{"compound": "H/Ge(001)-(2×1)", "system": "reaction SiHCl3(g) + H* → SiHCl2* + HCl(g) (exchange with a surface group; the two bonds swap partners) at a surface Ge atom, 2.56 nm² cell", "method": "transition-state theory on rev-vdW-DF2//r²SCAN+rVV10", "remark": "not checked against measurements", "log₁₀ of the rate of crossing the barrier from the gas, per free site, in s⁻¹, at p = 1 Torr and T = 300 °C": -9.6, "log₁₀ of the rate of crossing the barrier from the gas, per free site, in s⁻¹, at p = 1 Torr and T = 400 °C": -7.8, "log₁₀ of the rate of crossing the barrier from the gas, per free site, in s⁻¹, at p = 1 Torr and T = 500 °C": -6.5, "base-10 logarithm of the rate constant (s⁻¹) at 300 °C, with the adsorbed state as the initial state": -0.3, "base-10 logarithm of the rate constant (s⁻¹) at 400 °C, with the adsorbed state as the initial state": 1.7, "base-10 logarithm of the rate constant (s⁻¹) at 500 °C, with the adsorbed state as the initial state": 3.2}
{"compound": "α-cristobalite SiO2(101) surface with 4.9 single silanol groups/nm²", "system": "reaction O-AlCl2* + H2O2 → O-AlCl(OOH)* + HCl (co-reactant's ligand exchange; following O-H* + AlCl3 → O-AlCl2* + HCl; the grafted Al is bonded to one O and one OH of the surface), 1.63 nm² cell", "method": "transition-state theory on r²SCAN+rVV10", "remark": "this method missed its lab check on barriers; a higher saddle may lie on the way", "base-10 logarithm of the forward reaction rate (s⁻¹ per vacant site) for the gaseous reactant at 1 Torr and 200 °C": -1.4, "base-10 logarithm of the forward reaction rate (s⁻¹ per vacant site) for the gaseous reactant at 1 Torr and 300 °C": -1.0, "base-10 logarithm of the forward reaction rate (s⁻¹ per vacant site) for the gaseous reactant at 1 Torr and 400 °C": -0.6, "log_10 k(100 °C) for barrier crossing by the adsorbed reactant (k in s⁻¹)": -3.9, "log_10 k(200 °C) for barrier crossing by the adsorbed reactant (k in s⁻¹)": -0.5, "log_10 k(300 °C) for barrier crossing by the adsorbed reactant (k in s⁻¹)": 1.8}
{"compound": "H-passivated AlN(0001) (2×2) surface with N adatoms", "system": "reaction H(g) + H* → H2(g) (abstraction by a radical) at a surface N adatom, 1.00 nm² cell", "method": "transition-state theory on ωB97M-V//r²SCAN+rVV10", "remark": "r2SCAN+rVV10 missed its lab check on barriers", "log₁₀ of the rate of crossing the barrier from the gas, per free site, in s⁻¹, at p = 1 Torr and T = 1100 °C": 3.2, "log₁₀ of the rate of crossing the barrier from the gas, per free site, in s⁻¹, at p = 1 Torr and T = 1350 °C": 3.6, "log₁₀ of the rate of crossing the barrier from the gas, per free site, in s⁻¹, at p = 1 Torr and T = 1600 °C": 3.9}
{"compound": "non-crystalline Si3N4 with surface concentrations [NH2] = 4.3 nm⁻² and [NH] = 4.3 nm⁻²", "system": "etch step (*N)2(*NH)SiF + HF(g) → (*N)(*NH)SiF2 + *NH (HF breaking the Si-N back bond (to *N), with a neighbouring group of the surface as the proton's relay), at the Si that starts bonded to F at 1.61, N at 1.70, N at 1.78 and N at 1.82 Å, whose 1.82 Å bond breaks, 1.16 nm² cell", "method": "transition-state theory on rev-vdW-DF2//r²SCAN+rVV10", "remark": "r2SCAN+rVV10 missed its lab check on barriers; its edge-sharing tetrahedra may be unusually reactive; one patch of a glass that a learned potential made; one site of one small amorphous model; the surface is metastable, as it has a lower form", "base-10 logarithm of the reaction rate in s⁻¹ per unoccupied site, starting from the gaseous reactant at 1 Torr and 250 °C": -0.6, "base-10 logarithm of the reaction rate in s⁻¹ per unoccupied site, starting from the gaseous reactant at 1 Torr and 600 °C": 0.3, "log10 of the barrier-crossing rate constant in s⁻¹, from an intermediate, at 25 °C": -3.1, "log10 of the barrier-crossing rate constant in s⁻¹, from an intermediate, at 250 °C": 3.9, "log10 of the barrier-crossing rate constant in s⁻¹, from an intermediate, at 600 °C": 7.7}
{"compound": "beta-ZrF4 (-111)", "system": "ligand transfer F* + SiBr4 → Br* + SiFBr3, which hands Br to a top Zr atom (originally bonded to 6 F), 1.80 nm² cell", "method": "transition-state theory on rev-vdW-DF2//r²SCAN+rVV10", "remark": "r2SCAN+rVV10 missed its lab check on barriers", "log10 of the rate per vacant site in s⁻¹ for barrier crossing from the gas phase, 1 Torr and 150 °C": -7.7, "log10 of the rate per vacant site in s⁻¹ for barrier crossing from the gas phase, 1 Torr and 250 °C": -6.3, "log10 of the rate per vacant site in s⁻¹ for barrier crossing from the gas phase, 1 Torr and 350 °C": -5.3, "base-10 logarithm of the forward rate constant in s⁻¹ at 150 °C, with the adsorbed state as the initial state": 0.3, "base-10 logarithm of the forward rate constant in s⁻¹ at 250 °C, with the adsorbed state as the initial state": 2.4, "base-10 logarithm of the forward rate constant in s⁻¹ at 350 °C, with the adsorbed state as the initial state": 3.8}
{"compound": "InN (0001) surface, 2×2, In adatoms, otherwise adsorbate-free", "system": "reaction GeH4(g) → GeH3* + H* (dissociative adsorption; GeH3 goes to the In rest atom and H to the In adatom) at an adatom and the nearest rest atom (bare In and bare In), 1.30 nm² cell", "method": "transition-state theory on r²SCAN+rVV10", "remark": "this method missed its lab check on barriers; the path was followed in a higher electronic state", "log₁₀ of the rate of crossing the barrier from the gas, per free site, in s⁻¹, at p = 1 Torr and T = 400 °C": 2.5, "log₁₀ of the rate of crossing the barrier from the gas, per free site, in s⁻¹, at p = 1 Torr and T = 550 °C": 2.8, "log₁₀ of the rate of crossing the barrier from the gas, per free site, in s⁻¹, at p = 1 Torr and T = 700 °C": 3.0}
{"compound": "otherwise clean GaN(10-10)", "system": "reaction NH3(g) + Cl* → NH2* + HCl(g) (exchange with a surface group; the molecule's H atom bonds to the surface group's Cl atom, and the rest of the molecule stays on the surface) at a surface Ga atom, a neighbouring N bears H, 1.32 nm² cell", "method": "transition-state theory on ωB97M-V//r²SCAN+rVV10", "remark": "not checked against measurements; a higher saddle may lie on the way; the barrier may be largely the molecule's release from another site; the products lie above the transition state", "log₁₀ of the rate of crossing the barrier from the gas, per free site, in s⁻¹, at p = 1 Torr and T = 700 °C": -3.1, "log₁₀ of the rate of crossing the barrier from the gas, per free site, in s⁻¹, at p = 1 Torr and T = 900 °C": -2.1, "log₁₀ of the rate of crossing the barrier from the gas, per free site, in s⁻¹, at p = 1 Torr and T = 1100 °C": -1.3, "base-10 logarithm of the rate constant (s⁻¹) at 700 °C, with the adsorbed state as the initial state": -1.1, "base-10 logarithm of the rate constant (s⁻¹) at 900 °C, with the adsorbed state as the initial state": 1.5, "base-10 logarithm of the rate constant (s⁻¹) at 1100 °C, with the adsorbed state as the initial state": 3.3}
{"compound": "otherwise clean GaSb(110) surface", "system": "reaction AsH3(g) + CH3* → AsH2* + CH4(g) (exchange with a surface group; the molecule's H atom bonds to the surface group's C atom, and the rest of the molecule stays on the surface) at a surface Ga atom, a neighbouring Sb bears H, 1.58 nm² cell", "method": "transition-state theory on ωB97M-V//r²SCAN+rVV10", "remark": "not checked against measurements", "log₁₀ of the rate of crossing the barrier from the gas, per free site, in s⁻¹, at p = 1 Torr and T = 400 °C": -3.2, "log₁₀ of the rate of crossing the barrier from the gas, per free site, in s⁻¹, at p = 1 Torr and T = 550 °C": -2.2, "log₁₀ of the rate of crossing the barrier from the gas, per free site, in s⁻¹, at p = 1 Torr and T = 700 °C": -1.6, "base-10 logarithm of the rate constant (s⁻¹) at 400 °C, with the adsorbed state as the initial state": 2.0, "base-10 logarithm of the rate constant (s⁻¹) at 550 °C, with the adsorbed state as the initial state": 3.7, "base-10 logarithm of the rate constant (s⁻¹) at 700 °C, with the adsorbed state as the initial state": 4.9}
{"compound": "fluorinated monoclinic ZrO2(-111), with 18.0 F per nm²", "system": "ligand transfer F* + Zn(C2H5)2 → C2H5* + ZnF(C2H5), which hands C2H5 to a top Zr atom (originally bonded to 5 F and 3 O), 1.33 nm² cell", "method": "transition-state theory on HSE06-D3(BJ)//r²SCAN+rVV10", "remark": "r2SCAN+rVV10 missed its lab check on barriers; the products lie above the transition state; the starting site has a lower form; the surface is metastable, as it has a lower form", "log10 of the rate per vacant site in s⁻¹ for barrier crossing from the gas phase, 1 Torr and 150 °C": -3.4, "log10 of the rate per vacant site in s⁻¹ for barrier crossing from the gas phase, 1 Torr and 250 °C": -2.9, "log10 of the rate per vacant site in s⁻¹ for barrier crossing from the gas phase, 1 Torr and 350 °C": -2.6, "base-10 logarithm of the forward rate constant in s⁻¹ at 150 °C, with the adsorbed state as the initial state": 1.9, "base-10 logarithm of the forward rate constant in s⁻¹ at 250 °C, with the adsorbed state as the initial state": 3.8, "base-10 logarithm of the forward rate constant in s⁻¹ at 350 °C, with the adsorbed state as the initial state": 5.0}
{"compound": "otherwise clean InSb(110) surface", "system": "reaction PH3(g) + Cl* → PH2* + HCl(g) (exchange with a surface group; the molecule's H atom bonds to the surface group's Cl atom, and the rest of the molecule stays on the surface) at a surface In atom, a neighbouring Sb bears H, 1.80 nm² cell", "method": "transition-state theory on r²SCAN+rVV10", "remark": "not checked against measurements; the barrier may be largely the molecule's release from another site; the products lie above the transition state; the saddle may be that of another motion", "log₁₀ of the rate of crossing the barrier from the gas, per free site, in s⁻¹, at p = 1 Torr and T = 300 °C": -1.1, "log₁₀ of the rate of crossing the barrier from the gas, per free site, in s⁻¹, at p = 1 Torr and T = 400 °C": -0.4, "log₁₀ of the rate of crossing the barrier from the gas, per free site, in s⁻¹, at p = 1 Torr and T = 500 °C": 0.1, "base-10 logarithm of the rate constant (s⁻¹) at 300 °C, with the adsorbed state as the initial state": 2.3, "base-10 logarithm of the rate constant (s⁻¹) at 400 °C, with the adsorbed state as the initial state": 4.0, "base-10 logarithm of the rate constant (s⁻¹) at 500 °C, with the adsorbed state as the initial state": 5.2}
{"compound": "otherwise H-covered Ge(001)-2×1", "system": "reaction SiH3CH3(g) → SiH3* + CH3* (dissociative adsorption; SiH3 goes to the Sn atom and CH3 to the Ge atom) at neighbouring atoms of two dimers in one row (bare Ge and bare Sn), 2.56 nm² cell", "method": "transition-state theory on r²SCAN+rVV10", "remark": "this method missed its lab check on barriers", "log₁₀ of the rate of crossing the barrier from the gas, per free site, in s⁻¹, at p = 1 Torr and T = 300 °C": -6.5, "log₁₀ of the rate of crossing the barrier from the gas, per free site, in s⁻¹, at p = 1 Torr and T = 400 °C": -5.4, "log₁₀ of the rate of crossing the barrier from the gas, per free site, in s⁻¹, at p = 1 Torr and T = 500 °C": -4.5, "base-10 logarithm of the rate constant (s⁻¹) at 300 °C, with the adsorbed state as the initial state": 0.0, "base-10 logarithm of the rate constant (s⁻¹) at 400 °C, with the adsorbed state as the initial state": 1.8, "base-10 logarithm of the rate constant (s⁻¹) at 500 °C, with the adsorbed state as the initial state": 3.0}
{"compound": "diamond(100)-(2×1), with one H on each dimer atom", "system": "etch step H(g) → H (on its neighbour C), with the surface's C-C parted (the first reaction of H• near the C-C back bond of (*C)2(*CH)CH), 1.01 nm² cell", "method": "transition-state theory on ωB97M-V//r²SCAN+rVV10", "remark": "r2SCAN+rVV10 missed its lab check on barriers; another bond may react more easily; semilocal DFT tends to lower or remove radicals' barriers", "log10 of the rate per vacant site in s⁻¹ for barrier crossing from the gas phase, 1 Torr and 25 °C": -26.4, "log10 of the rate per vacant site in s⁻¹ for barrier crossing from the gas phase, 1 Torr and 250 °C": -13.1, "log10 of the rate per vacant site in s⁻¹ for barrier crossing from the gas phase, 1 Torr and 600 °C": -6.0}
{"compound": "a-HfO2 surface, F surface density 6.7 nm⁻²", "system": "etch step *HfF5 + HF(g) → *HfF5-F + H (on 1 O) (HF splitting its H-F bond), at a site where one Hf atom starts bonded to F at 1.89, F at 2.06, F at 2.09, F at 2.15, F at 2.16, O at 1.96 Å, 1.19 nm² cell", "method": "transition-state theory on HSE06-D3(BJ)//r²SCAN+rVV10", "remark": "not checked against measurements; one patch of a glass that a learned potential made; one site of one small amorphous model; the surface is metastable, as it has a lower form", "log10 of the rate per vacant site in s⁻¹ for barrier crossing from the gas phase, 1 Torr and 25 °C": 5.0, "log10 of the rate per vacant site in s⁻¹ for barrier crossing from the gas phase, 1 Torr and 250 °C": 3.8, "log10 of the rate per vacant site in s⁻¹ for barrier crossing from the gas phase, 1 Torr and 600 °C": 3.2, "base-10 logarithm of the forward rate constant in s⁻¹ at 25 °C, with the adsorbed state as the initial state": 8.6, "base-10 logarithm of the forward rate constant in s⁻¹ at 250 °C, with the adsorbed state as the initial state": 10.1, "base-10 logarithm of the forward rate constant in s⁻¹ at 600 °C, with the adsorbed state as the initial state": 10.9}
{"compound": "clean GaP(110)", "system": "reaction Sb(CH3)3(g) → Sb(CH3)2* + CH3* (dissociative adsorption; Sb(CH3)2 goes to the P atom and CH3 to the Ga atom) at two bonded surface atoms (bare Ga and bare P), 1.25 nm² cell", "method": "transition-state theory on rev-vdW-DF2//r²SCAN+rVV10", "remark": "r2SCAN+rVV10 missed its lab check on barriers; a higher saddle may lie on the way", "base-10 logarithm of the forward reaction rate (s⁻¹ per vacant site) for the gaseous reactant at 1 Torr and 400 °C": -3.7, "base-10 logarithm of the forward reaction rate (s⁻¹ per vacant site) for the gaseous reactant at 1 Torr and 550 °C": -2.8, "base-10 logarithm of the forward reaction rate (s⁻¹ per vacant site) for the gaseous reactant at 1 Torr and 700 °C": -2.1, "log_10 k(400 °C) for barrier crossing by the adsorbed reactant (k in s⁻¹)": 0.2, "log_10 k(550 °C) for barrier crossing by the adsorbed reactant (k in s⁻¹)": 2.4, "log_10 k(700 °C) for barrier crossing by the adsorbed reactant (k in s⁻¹)": 3.9}
{"compound": "clean a-Al2O3 surface", "system": "etch step CCl4(g) → CCl3 (near the surface, with no covalent bond to it) + Cl (on 1 Al), with the surface's Al-O formed, where the CCl3 is held as a cation (CCl4 breaking its C-Cl bond), 1.11 nm² cell", "method": "transition-state theory on rev-vdW-DF2//r²SCAN+rVV10", "remark": "not checked against measurements; one patch of a glass that a learned potential made", "base-10 logarithm of the reaction rate in s⁻¹ per unoccupied site, starting from the gaseous reactant at 1 Torr and 250 °C": 4.3, "base-10 logarithm of the reaction rate in s⁻¹ per unoccupied site, starting from the gaseous reactant at 1 Torr and 600 °C": 3.3, "log10 of the forward rate constant (s⁻¹) at 25 °C, starting from the adsorbed reactant": 8.1, "log10 of the forward rate constant (s⁻¹) at 250 °C, starting from the adsorbed reactant": 10.0, "log10 of the forward rate constant (s⁻¹) at 600 °C, starting from the adsorbed reactant": 11.0}
{"compound": "NiO(100) at zero adsorbate coverage", "system": "etch step CF3I(g) → CF3 (near the surface, with no covalent bond to it) + I (on 2 Ni) (CF3I breaking its C-I bond), 1.38 nm² cell", "method": "transition-state theory on r²SCAN+rVV10", "remark": "not checked against measurements; a structure isn't fully relaxed; no Hubbard U", "log10 of the rate per vacant site in s⁻¹ for barrier crossing from the gas phase, 1 Torr and 25 °C": -5.5, "log10 of the rate per vacant site in s⁻¹ for barrier crossing from the gas phase, 1 Torr and 250 °C": -2.3, "log10 of the rate per vacant site in s⁻¹ for barrier crossing from the gas phase, 1 Torr and 600 °C": -0.4, "base-10 logarithm of the forward rate constant in s⁻¹ at 25 °C, with the adsorbed state as the initial state": -4.5, "base-10 logarithm of the forward rate constant in s⁻¹ at 250 °C, with the adsorbed state as the initial state": 3.2, "base-10 logarithm of the forward rate constant in s⁻¹ at 600 °C, with the adsorbed state as the initial state": 7.2}